First-principles data

(1 0 1)-oriented Ca$_5$Ag$_4$Zn surface in P4/mmm, thickness t = 7.2 Å by LDA (remark: doubtful: it includes the strain energy of another functional's geometry) → E$_{surf}$ 0.88 J/m²
MgLa$_2$Al$_7$ in P-4m2, Pb incorporated on the Al sublattice (site 2 of 5), site fraction 1/28 by r²SCAN → cell parameter a 4.417 Å, c-axis lattice parameter 11.36 Å, average bond length at the dopant site (4 nearest neighbors) 2.794 Å, relative variation of the volume per atom 1.550 %
(0 0 1)-oriented wolframite-type indium vanadate surface in P2/c, thickness t = 4.9 Å by r²SCAN → E$_{surf}$ 0.80 J/m²
Mn$_2$Bi$_3$, (0001) surface slab, ≈9 Å thick, Mn → Ti substitution at the outermost Mn sites by AM05 → workfunction 3.21 eV
Ca$_2$WSeO$_8$ in P2/c by HLE17 → hole effective mass (harmonic mean over directions) 3.229 m_0
KMg$_3$CdP$_3$ in Pmm2 by HSE06 → volume 24.1 Å^3/atom
Zr3NbC4 in Cmmm, B substituting for C (next to 2 Nb and 4 Zr), 12.5% B by r²SCAN → density of states within about 0.4 eV of the Fermi energy 0.186 states/eV per atom
Ba$_2$MgZn$_3$Si$_4$ in P-4m2, La incorporated on the Ba sublattice, site fraction 1/8 by r²SCAN → substitution energy -0.95 eV
Ta3MoW4B4 in Amm2 by HSE12s+SOC → computed bandgap 0.00 eV
Cd$_{12}$Zn$_4$S$_4$AsSe$_{11}$ in P3m1 by PBEsol0 → computed HOMO-LUMO gap 0.000 eV
Ba$_4$PdZn$_3$ in Pmm2, neutral vacancy on the Zn sublattice (site 2 of 3), 32-atom cell, μ$_i$ = μ$_i$(pure element) by PET-OMat-S (machine-learned potential) → E$_{form}$ 0.67 eV
Sn$_3$Si$_4$Ge$_7$ in R3, neutral vacancy on the Si sublattice (site 1 of 2), supercell of 28 atoms by HSE06 → computed largest energy gap near the Fermi level 0.231 eV, computed HOMO-LUMO gap 0.000 eV
Ra4Mg4Sb3PH4 in P3m1 by SOGGA → hole effective mass (harmonic mean over directions) 0.551 m_0, alloy formation enthalpy from the P3m1 parent compounds RaMgPH and RaMgSbH 5.739 meV/atom
Mg$_2$HgZn$_2$Te$_5$ in Imm2, neutral vacancy on the Te sublattice (next to 2 Hg and 2 Zn), 30-atom cell, μ$_i$ = μ$_i$(pure element) by r2SCAN+SOC (remark: doubtful: it includes the strain energy of another functional's geometry) → E$_{form}$ 1.87 eV
Pb$_5$CdSe$_3$Te$_3$ in P1, neutral vacancy on the Pb sublattice (next to 1 Se and 5 Te), supercell of 24 atoms by HSE06 → computed largest energy gap near the Fermi level 1.149 eV, computed HOMO-LUMO gap 0.000 eV
(11-20)-oriented ordered Hg$_{0.75}$Zn$_{0.25}$Te surface in R3m, thickness t = 9.1 Å by HISS → electron affinity (EA) 3.90 eV
Ca2Au2Zn in P4/mbm, (100) surface, 11.0 Å film by LDA → computed bandgap 0.00 eV
cubic Mo$_4$GaS$_8$, Se incorporated on the S sublattice (3-fold site), x_Se = 12.5% by rSCAN (remark: doubtful: the cells may differ in a second way, such as a distortion that only some of them made, so their differences needn't come from the stated change) → density of states within about 0.4 eV of the Fermi energy 0.393 states/eV per atom
(1 0 0)-oriented trirutile Ta$_2$VO$_6$ surface, thickness t = 7.1 Å by HSE06 (remark: not the ground state) → largest atomic spin magnetic moment 2.594 μB
Cs$_2$LiBi in Cmcm, neutral vacancy on the Li sublattice, 32-atom cell, μ$_i$ = μ$_i$(pure element) by SevenNet-0 (machine-learned potential) → E$_{form}$ 0.75 eV
(10-10)-oriented Cs$_2$SrMnBr$_6$ surface in P-3m1, thickness t = 13.3 Å by SOGGA (remark: doubtful: it includes the strain energy of another functional's geometry) → E$_{surf}$ 0.07 J/m²
(11-20)-oriented BaCa$_2$Mg$_2$In$_2$ surface in R-3m, thickness t = 10.2 Å by PBEsol → density of states within about 0.2 eV of the Fermi energy 0.731 states/eV per atom
ScHf$_2$Ir$_9$ in P4/mmm, neutral vacancy on the Ir sublattice (site 1 of 4), supercell of 24 atoms by PBEsol → density of states within about 0.4 eV of the Fermi energy 0.844 states/eV per atom
Pt$_2$Te$_3$ in R-3c, neutral Te interstitial, 30-atom cell, Te-rich growth conditions by BEEF-vdW (remark: doubtful: it includes the strain energy of another functional's geometry) → E$_{form}$ 2.51 eV
CoNi$_2$Sn$_4$ in R-3m, Al incorporated on the Ni sublattice, x_Al = 25% by rev-vdW-DF2 → density of states within about 0.4 eV of the Fermi energy 0.555 states/eV per atom
tantalum diboride in I4$_1$/amd by PET-MAD-S 1.6 (machine-learned potential) → minimum optical phonon frequency ω$_{min}$ at the Γ point (imaginary modes negative) 146.8 cm^-1
omega-phase titanium, La substitutional (14-fold site), x_La = 2.78% by HSE06 → density of states within about 0.4 eV of the Fermi energy 0.691 states/eV per atom
(10-10)-oriented Co$_3$AuSn$_2$ surface in P-3m1, thickness t = 11.2 Å by LDA → computed bandgap 0.00 eV
Zr4Cd2O in P-1 by HSE06 → density of states within about 0.4 eV of the Fermi energy 0.602 states/eV per atom
(1 1 0)-oriented Ra$_2$Sn surface in Fm-3m, thickness t = 9.0 Å by r2SCAN+SOC (remark: doubtful) → workfunction 2.66 eV
MnCoGa in I4mm by PET-OMat-S (machine-learned potential) (remark: without LO-TO splitting) → highest optical phonon frequency at Γ 257 cm^-1
Sr$_2$MnFeO$_6$ in P4/mmm by r²SCAN → cell parameter a 3.811 Å, c-axis lattice parameter 7.651 Å